With r2SCAN, we obtain for cubic Cs2Ba2Mg7Ga4F24 in Fd-3m an atomic volume of 14.1 Å^3/atom.
With r2SCAN, we obtain for tetragonal TlInSe2 in I4/mcm a heat of formation of -0.68 eV/atom.